The Zr_Al–Sc_Al pair in 2H-AlN (charge -1, spin 1, about Cs symmetry, nucleus: Al with 4 N at 1.87 to 1.88 Å, 2.89 Å from the atom with the most spin, mean of 2 alike) was studied in HSE06 (remark: the isotropic part lacks core polarization), where its smallest-magnitude principal value of the ²⁷Al hyperfine tensor equals 2.27 MHz, its aluminum-27 A-tensor principal value ranked second by magnitude equals 2.94 MHz and its aluminum-27 A-tensor principal value with the largest magnitude equals 4.97 MHz.
The Cu_i–C_O pair in sapphire (Al2O3) (charge 0, spin 1/2, about C1 symmetry, nucleus: Al with 5 O at 1.84 to 2.12 Å, 1 C at 1.93 Å and 1 Cu at 2.21 Å, 2.21 Å from the atom with the most spin) was studied in HSE06 (remark: the isotropic part lacks core polarization), where its smallest-magnitude principal value of the ²⁷Al hyperfine tensor equals 15.6 MHz, its aluminum-27 A-tensor principal value ranked second by magnitude equals 16.4 MHz and its aluminum-27 A-tensor principal value with the largest magnitude equals 26.7 MHz.